Computed values

A nanosheet of BaBi2O4 was studied in rSCAN (remark: doubtful: it includes the strain energy of another functional's geometry), where its ΔE_f equals -1.8 eV/atom.
Cl on the Te site in rhombohedral CdPbSeTe [R3m, no. 160] (25% Cl) was studied in r2SCAN meta-GGA, where its a-axis length equals 4.288 Å, its c equals 21.34 Å, its average distance from the dopant site to its 6 nearest neighbors equals 3.107 Å and its ΔV/V (per-atom volumes) equals -1.261 %.
the rhombohedral ordered CdS0.6Se0.4(11-20) surface [R-3m, no. 166] (5.9 Å film) was studied in r2SCAN+D4 (remark: doubtful: it includes the strain energy of another functional's geometry), where its surface energy σ equals 0.9 J/m^2.
the orthorhombic AsFeSn(100) surface [Pmn21, no. 31] (7.5 Å film) was studied in revPBE (remark: doubtful), where its vacuum work function equals 4.0 eV.